a bilayer of GaSe-type Ga2SSe (S-Ga-Ga-Se from the bottom) in AbbA CaaC stacking (bottom-up stacking notation, uppercase anions) was studied in optB86b-vdW (remark: not checked against measurements; sensitive to the choice of valence shells), where its total energy relative to the AbbA BccB-stacked bilayer equals 3.23 meV per unit cell and its d_int (distance between the layers' facing atomic planes) equals 3.189 Å.